We ran HSE06 on AgCd2InSe4 in Pmn21, No. 31 and found that its calculated minimum direct band gap is 1.29 eV.